Calculated properties

bismuth selenochloride (space group Pnma, No. 62), under 6 GPa pressure by PBE0@PBE → calculated min. direct gap 2.621 eV